DFT results

Compound  System  Functional  Remark  Specific resistance added to the clean boundary's [fΩ m²]  Specific resistance [fΩ m²]  Mean electron reflection probability [%]  Landauer conductance per area [×10¹⁵ S/m²]
N at the Σ7 (321)[-111] symmetric tilt grain boundary in bcc Mo  interstitial, 5.38 solute atoms per nm²  PBEsol + Landauer transport  the same calculation in r2SCAN missed its lab check on pure metals' clean boundaries; the solute changed the boundary's structure; may not be converged  0.3  1.04  56.2  0.5404